{"formula": "rock salt AlN with Ti on 2.08% of the cation sites and C on 2.08% of the anion sites", "case": "stress-free, one quasi-random Al47TiCN47 cell", "xc": "r2SCAN", "remark": "not checked against measurements", "lattice constant a [Å]": 4.049}
{"formula": "NbAl3", "sg": "I4/mmm", "case": "D022 structure, under a constant hydrostatic pressure of 8 GPa", "xc": "PBEsol", "lattice constant a [Å]": 3.759, "lattice constant c [Å]": 8.408}
{"formula": "AlN:Zn,O (rock salt, Zn cation fraction 4.17%, O anion fraction 4.17%)", "case": "stress-free, Al46Zn2N46O2 SQS supercell, one configuration", "xc": "r2SCAN", "remark": "not checked against measurements", "lattice constant a [Å]": 4.051}
{"formula": "(111) CaTiO3/CaHfO3 perovskite SL", "case": "cation planes per layer: 3/1, stress: 0, space group: P21/c, axes: pseudocubic, a ≤ b ≤ c", "xc": "LDA", "remark": "not checked against measurements", "lattice constant a [Å]": 3.801, "lattice constant b [Å]": 3.818, "lattice constant c [Å]": 3.818, "volume per formula unit [Å³]": 55.38, "mean bond angle at the anions that join octahedra [degrees]": 150.7, "largest deviation of a cell angle from 90° [degrees]": 1.4}